Computed values

CSi3 [R3m], uniaxial strain ε = -1% along [0001]
functional: GGA-PBEsol
computed electronic band gap: 0.0 eV

Cu2O [Pn-3m], +2.4% biaxial strain in the (001) plane
functional: AM05
min. optical phonon freq. at Γ (imag. as negative): 69.93 cm-1

Zn3SiSe [P3m1]
functional: DFT-LDA
volume per atom: 19 Å^3/atom

InGaP2 [P3m1], +0.8% biaxial strain in the (0001) plane
functional: PW91
volume per atom: 24 Å^3/atom